{"formula": "Al1 C1 Ta3(0 1 0) surface", "sg": "Cmcm", "xc": "DFT (PBEsol)", "surface energy [J/m2]": 2.65}
{"formula": "SnGe2Si", "sg": "I-42d", "case": "(101) surface", "xc": "r2SCAN meta-GGA", "surface energy [J/m2]": 1.07}
{"formula": "Si2 Te1(0 0 1) surface", "sg": "Pmmn", "xc": "r2SCAN+rVV10", "surface energy [J/m2]": 0.23}
{"formula": "B3 Re1 U1(0001) surface", "sg": "P63/mmc", "xc": "r2SCAN meta-GGA", "surface energy [J/m2]": 2.85}
{"formula": "Cl5 Cu1 K2(1 1 1) surface", "sg": "Pnma", "xc": "r2SCAN+rVV10", "remark": "perhaps lowered by a distortion", "surface energy [J/m2]": 0.24}
{"formula": "Ir7 Ru5(3 1 1) surface", "sg": "Cm", "xc": "r2SCAN meta-GGA", "surface energy [J/m2]": 2.64}
{"formula": "N1 O1 Ti3(11-26) surface", "sg": "R3c", "xc": "r2SCAN meta-GGA", "surface energy [J/m2]": 2.20}
{"formula": "Al2 Mg1 Zr1(1 1 1) surface", "sg": "P4/mmm", "xc": "r2SCAN meta-GGA", "surface energy [J/m2]": 1.50}